First-principles data

We ran r²SCAN on Ga4As3F3 (Cm) and found that its E_form is -1.32 eV per atom.
When K2CdSiTe4 (I-42m) is calculated with HSE, the E_form is -0.72 eV per atom.
We ran PET-OMat-S (machine-learned potential) on NbVB2 (P-1) and found that its E_form is -0.73 eV per atom.
We ran r²SCAN on MgCdHg2Te4 (P3m1) and found that its E_form is -0.49 eV per atom.
We ran DFT-LDA on C6Al2Cl10N2S4 (P-1) (remark: doubtful: it includes the strain energy of another functional's geometry) and found that its E_form is -0.63 eV per atom.
When In5P2N2Sb (C2) is calculated with GGA-PBEsol, the E_form is 0.01 eV per atom.
We ran GGA-PBEsol on Mg2CdHgTe4 (I-4) and found that its E_form is -0.53 eV per atom.
When Fe6Si (R-3m) (ferromagnetic) is calculated with optPBE-vdW, the E_form is -0.15 eV per atom.
We ran r²SCAN on Sc4In3N7 (I4/mmm) (57% unlike-species pairs, I4/mmm ordering) and found that its E_form is -1.20 eV per atom.
When Mg3Zr2TaZn3Sn3 (P-1) (44% unlike-species pairs, P-1 ordering) is calculated with PET-OMAD-S (machine-learned potential), the E_form is -0.22 eV per atom.
When Ca2In6SiGe (Amm2) is calculated with HSE (remark: doubtful: it includes the strain energy of another functional's geometry), the E_form is -0.13 eV per atom.
We ran r²SCAN on UNiSn2 (P4/nmm) (remark: not the ground state; doubtful) and found that its E_form is -0.29 eV per atom.